{"compound": "ordered Si0.5Ge0.5", "space_group": "Fmmm", "system": "at 1 GPa", "method": "r²SCAN", "longest distance from Ge to its first shell of neighbours [Å]": 2.417, "change in volume [%]": -1.247}